Computed values

| Crystal | Symmetry | System | Theory | Remark | Result |
|---|---|---|---|---|---|
| La-doped t-HfO2 (P42/nmc, 6.25% cation substitution, 1.56% of O sites vacant for charge compensation, dopants filling successive cation planes normal to the polar-phase c axis) | - | relaxed lattice, Hf30La2O63 simulation cell | r2SCAN+rVV10 | this method missed its lab check; the tetragonal cell is distorted, and is tetragonal only on average | energy relative to the polar Pca21 phase 7.1 meV per formula unit |
| gaseous Ni(tfac)2 | - | tfac: trifluoroacetylacetonato | r2SCAN-D4//PBE0-D3(BJ) | a ground state's spin is unsure | energy of the triplet relative to the singlet 19.6 kJ/mol |
| amorphous In-Ga-Zn oxide (In:Ga:Zn = 3:1:2) | - | O atom (bonded to 3 In and 1 Zn; 3.72 Å from the defect) at interstitial H (charge +1; as a hydroxyl; nearest metals Zn at 2.4 Å, In at 2.5 Å, In at 2.7 Å, Ga at 3.0 Å and In at 3.0 Å) | DFT (r2SCAN) | not checked against measurements; a learned potential made the glass; without the cell's charged background, about 0.2 eV higher per unit of positive charge; with the core hole its sign may differ | initial-state O 1s binding-energy shift (relative to its element's mean in the defect-free film) -0.10 eV; initial-state O 1s binding-energy shift (relative to the same atom without the defect) 0.13 eV |
| B1-phase Al0.67Sc0.33N with B occupying 2.08% of cation sites | - | relaxed lattice parameters and positions (zero stress), one Al31Sc16BN48 SQS, no configurational averaging | DFT (r2SCAN) | the same calculation in r2SCAN+rVV10 missed its lab check | energy relative to the wurtzite phase 155.2 meV per formula unit |
| an O vacancy near the interface of SiO2 on the polar faces of 4H-SiC | - | 3.4 Å into the amorphous SiO2 from interface 1, the Si face, (0001), of 4H-SiC against SiO2, at a site bonded to 2 Si | HISS | one site in one model; the same calculation in HSE06 missed its lab check | transition level above valence band of 4H-SiC (+2/0) 1.30 eV |
| monoclinic HfO2 | - | interstitial Rh atom, total magnetic moment 1 μB for q = +2 and 0 μB for q = +1 | DD-r2SCAN | such values missed their lab check | emission width at 0 K (electron capture at charge +2) 0.51 eV |
| bare Ta(110) | - | ordered monolayer of the thiol C12H26S (R-SH → RS* + ½ H2, R = dodecyl) | r2SCAN+rVV10 on rev-vdW-DF2 geometries | not checked against measurements; a small difference, which magnifies errors | reaction energy per added molecule (on going from 3.72 to 4.35 per nm², negative if favourable) -3.5 eV; reaction energy per added molecule (on going from 4.35 to 5.21 per nm², negative if favourable) -2.9 eV |
| Cu2O(100) with 5.6 bridging OH/nm² (model of native copper oxide) | - | reaction OH* + H2 → H* + H2O, surface cell area 1.43 nm², p = 10 Pa | transition-state theory on r2SCAN+rVV10 | this method missed its lab check on barriers | log10 of the net rate per site in s⁻¹, ignoring competing reactions (150 °C) -8.4; log10 of the net rate per site in s⁻¹, ignoring competing reactions (250 °C) -6.2; log10 of the net rate per site in s⁻¹, ignoring competing reactions (350 °C) -4.7; log10 of the net rate per site in s⁻¹, ignoring competing reactions (450 °C) -3.6 |
| Sb-doped monoclinic Hf0.5Zr0.5O2 (P21/c) with Sb on 6.25% of cation sites and charge-compensating vacancies on 1.56% of O sites | - | relaxed lattice parameters and positions (zero stress), one Hf15Zr15Sb2O63 SQS, no configurational averaging | r2SCAN+rVV10 | - | mean Bader charge of Sb 2.03 e; mean Bader charge of Hf 2.72 e; mean Bader charge of Zr 2.68 e; mean Bader charge of O -1.35 e |
| protonolysis reaction SiH2Cl2(g) + HI(g) → SiH2ClI(g) + HCl(g) | - | - | PBE0-D3(BJ)//ωB97X-D3(BJ) | - | reaction enthalpy at 298 K 12.7 kJ/mol |
| monoclinic Ga2O3 | - | O vacancy, O site type: 4 × Ga at mean 2.01 Å, spin polarization 0 μB at q = +2 and 1 μB at q = +1, metastable minimum used for q = +1 | HISS | one charge is never the lowest (negative U); the host also self-traps holes; such barriers missed their lab check, and real ones can be far lower | classical capture barrier from the configuration-coordinate curves (hole capture at charge +1) 2.08 eV |
| amorphous In-Ga oxide (In:Ga = 1:2) | - | O atom (bonded to 2 In and 1 Ga; 3.06 Å from the defect) at interstitial H (charge -1; as H on metal; nearest metals Ga at 1.5 Å, Ga at 2.2 Å, Ga at 2.8 Å, Ga at 3.1 Å and Ga at 3.7 Å) | HSE06 on r2SCAN geometries | such values missed their lab check; a learned potential made the glass; usually not the lowest form at this charge; includes a lasting rearrangement of the glass | quadrupole coupling C_Q of ¹⁷O 5.60 MHz |
| diamond cubic Si | Fd-3m | complex formed by an interstitial C atom and an interstitial C atom, charge -1, spin 1/2, about Cs symmetry, nucleus: Si with 4 Si at 2.32 to 2.36 Å, 3.43 Å from the atom with the most spin, mean of 2 alike | DD-PBE0 on HSE06 geometries | - | net spin on the atom (in its Voronoi cell) 0.036 electrons |
| aqueous oxidation of the Si-H bond of Si(OSiH3)2(SiH3)-H (a cluster model of silicon's native oxide) by HO2⁻ | - | 3 extra explicit H2O, [etchant] = 1 M, multistep oxidation pathway | r2SCAN-D4/SMD//B3LYP-D4 | this method missed its lab check | Gibbs energy barrier at 25 °C (largest rise from the reactants or any minimum reached first) 26.4 kJ/mol; log10 of the Eyring rate per bond in s⁻¹ (25 °C, 1 mol/L of etchant) 8.2 |
| wurtzite AlN co-doped with Zn (25% of cation sites) and V (12.5% of cation sites) | - | stress-free, one Al30Zn12V6N48 SQS, most favourable unconstrained ferroelectric reversal path identified in a cell of 48 f.u. | DFT-LDA | not checked against measurements | switching barrier 68.8 meV per formula unit |
| the gas-phase dissociative electron attachment e⁻ + PdO2 → PdO⁻ + O | - | - | ωB97M-V//ωB97X-D3(BJ) | not checked against measurements; a ground state's spin is unsure; spin-contaminated | thermochemical threshold energy at 0 K 0.88 eV |
| dissociation of adsorbed (CH3)3CN into adsorbed CH3C(CH2)(CH3)N and H on N-covered, Si-terminated tetragonal MoSi2(112) (7.3 N nm⁻²) | - | supercell area of 1.24 nm² | r2SCAN+rVV10//rev-vdW-DF2 | the same calculation in rev-vdW-DF2 missed its lab check on clean surfaces' barriers; the layer has a lower arrangement that the search missed; the surface itself rearranges; may include a further rebuilding of the surface | energy of the transition state less that on the clean surface, both relative to the gas -0.08 eV |
| T-phase (P42/nmc) Hf0.5Zr0.5O2 (100) film with 5 layers of metal ions and vacuum on both sides | - | Miller indices referred to a 3.6 × 3.6 × 5.2 Å cell, alternating Hf and Zr planes, clean surface | r2SCAN+rVV10 | not checked against measurements | polar displacement of the cations relative to the anions in the film's middle (in-plane magnitude) 0.173 Å; polar displacement of the cations relative to the anions in the film's middle (out-of-plane magnitude) 0.000 Å |
| amorphous Al2O3 with 7.2 OH per nm² | - | reaction O-H* + MoF6 → O-MoF5* + HF at a full inhibitor layer of acetic acid (bound by AcOH + OH* → C2H3O2* + H2O; 5.4 per nm²), less one molecule per cell,, 1.11 nm² cell, gas at 10 Pa | transition-state theory on optB88-vdW//r2SCAN+rVV10 | not checked against measurements; one patch of a glass that a learned potential made; the reference layer relaxed to a lower form; the slab has a lower form; with estimated vibrations | Arrhenius activation energy of the reaction from the adsorbed state (400 °C) 1.70 eV; log10 of the rate constant of the reaction from the adsorbed state in s⁻¹ (400 °C) -2.4; log10 of the reverse rate constant in s⁻¹ (400 °C) 2.5; log10 of the reaction probability per collision (400 °C) -14.0 |
| Ti(NH)(a) → Ti(a) + NH(a) on the TiN(100) surface terminated by both N and Ti | - | - | optB88-vdW//rev-vdW-DF2 | this method puts whole depositions too far uphill | reaction energy (each species adsorbed separately) 1.97 eV |
| Si2Ti | Fddd | vacancy-mediated Mo diffusion, replacing titanium, with a titanium-site vacancy as its partner, axes labelled in order of increasing length a, b, c | optB86b-vdW on r2SCAN geometries | not checked against measurements | solute-vacancy binding energy (positive if they attract) 0.11 eV |
| Si-doped Σ3 (111)[1-10] symmetric tilt grain boundary in bcc Mo | - | areal solute density 1/0.69 nm⁻² | DFT (PBEsol) | the same calculation in r2SCAN missed its lab check | segregation energy from a substitutional site in bulk Mo (negative if bound) (most stable site) -0.81 eV |
| In-Ga-Zn oxide (amorphous, 1:1:2 metal atomic ratio) | - | O atom (bonded to 4 Zn at 1.91 to 2.01 Å), sample 1, generated by quenching, no defect introduced | HSE06 on r2SCAN geometries | such values missed their lab check; a learned potential made the glass; the sign means little, as η is near 1 | quadrupole coupling C_Q of ¹⁷O 0.60 MHz |
| the reaction SiHCH3* → CH3* + SiH* on Ru(0001) | - | - | r2SCAN+rVV10//rev-vdW-DF2 | the same calculation in rev-vdW-DF2 missed its lab check; a bond is so stretched that an adsorbate may be little more than its pieces; the barrier may be far too high, as the path may not begin at the reactant's lowest pose | activation barrier from the adsorbed reactant 1.15 eV |